Computed values

Sr2HgB2O6 (R-3m, rhombohedral), -2% equibiaxial strain in (0001) by DFT-PBEsol (remark: doubtful) → hole effective mass (harmonic mean over directions) 1.189 m0
Sn3GeSi2N8 (Pm, monoclinic), -3.6% (001) biaxial strain, out-of-plane dimension fixed by DFT-PBEsol (remark: doubtful) → hole effective mass (harmonic mean over directions) 1.660 m0, total energy per atom referenced to zero strain 31.36 meV/atom
CsScMo2O8 (P-3m1, trigonal), -1% [1-100] uniaxial strain by DFT-PBE (remark: doubtful) → hole effective mass (harmonic mean over directions) 3.382 m0
Ge5SiN8 (I-4, tetragonal) by vdW-DF-cx (remark: doubtful) → hole effective mass (harmonic mean over directions) 1.492 m0
Al2AsSb (F-43m, cubic), -1.5% (001) biaxial strain, out-of-plane dimension fixed by DFT-PBEsol → hole effective mass (harmonic mean over directions) 0.198 m0, total energy per atom referenced to zero strain 5.296 meV/atom, half-trace of the in-plane stress tensor (compression negative) -2.187 GPa
GeTeO4 (Cmmm, orthorhombic), at 5 GPa by DFT-PBE → hole effective mass (harmonic mean over directions) 0.555 m0
Ba2SrZr3O9 (Cmmm, orthorhombic) by DFT-PBE (remark: doubtful) → hole effective mass (harmonic mean over directions) 1.228 m0
Mg2Zn2SeTe3 (R3m, rhombohedral) by vdW-DF-cx → hole effective mass (harmonic mean over directions) 0.294 m0
t-ZrO2 by GLLB-SC (remark: doubtful) → hole effective mass (harmonic mean over directions) 2.047 m0
Pb2MgBr6 (P-3m1, trigonal) by DFT-PBE (remark: doubtful) → hole effective mass (harmonic mean over directions) 1.672 m0
Sn3GeSe4 (Pm, monoclinic), +1% (001) biaxial strain, out-of-plane dimension fixed by rev-vdW-DF2 → hole effective mass (harmonic mean over directions) 0.361 m0, total energy per atom referenced to zero strain 1.297 meV/atom, half-trace of the in-plane stress tensor (compression negative) 0.843 GPa
LaYAl2O6 (R32, rhombohedral) by DFT-PBE (remark: doubtful) → hole effective mass (harmonic mean over directions) 1.006 m0
LaTaO4 (P-4m2, tetragonal) by DFT-r2SCAN → hole effective mass (harmonic mean over directions) 8.359 m0
SnZnO2 (P4mm) by DFT (LDA) → hole effective mass (harmonic mean over directions) 1.526 m0
BaCaCu4O4 (I-4m2, tetragonal) by revPBE → hole effective mass (harmonic mean over directions) 3.524 m0
Zn4GeSiO8 (I-4, tetragonal), -0.75% [001] uniaxial strain by DFT-PBEsol (remark: doubtful) → hole effective mass (harmonic mean over directions) 2.799 m0
In5AlP6 (Cm, monoclinic) by PBE+D3 → hole effective mass (harmonic mean over directions) 0.178 m0
6H-SiC (P63mc), -0.8% biaxial strain in the (0001) plane by GFN1-xTB (tight binding) → hole effective mass (harmonic mean over directions) 1.018 m0, total energy per atom referenced to zero strain 2.250 meV/atom, half-trace of the in-plane stress tensor (compression negative) -4.045 GPa [experiment: unstrained SiC (6H, P63mc): hole mass = 1 m_e]
Pb2SnTiO6 (P4/mmm, tetragonal) by DFT-PBE → hole effective mass (harmonic mean over directions) 0.486 m0
cristobalite-type BPO4 (I-4, tetragonal), -1.6% equibiaxial strain in (001) by mBJ → hole effective mass (harmonic mean over directions) 5.091 m0
HgBr (I4/mmm), +2.25% shear strain between [110] and [001] by r2SCAN+D3(BJ) → hole effective mass (harmonic mean over directions) 0.808 m0, total energy per atom referenced to zero strain 0.394 meV/atom, shear stress 0.185 GPa
Li4Cl3Br (C2/m, monoclinic), +1.2% equibiaxial strain in (010) by DFT-PBEsol (remark: doubtful) → hole effective mass (harmonic mean over directions) 0.990 m0
GeSi2O6 (C222, orthorhombic) by AM05 (remark: doubtful) → hole effective mass (harmonic mean over directions) 3.007 m0
BaHfN2 (R3m) by DFT-PBE (remark: doubtful) → hole effective mass (harmonic mean over directions) 1.520 m0